Calculated properties

Within PBE, PbTi2SnO6 in P4/mmm, tetragonal (under 6 GPa) (remark: doubtful) is found to have a mean electron mass of 0.67 electron masses.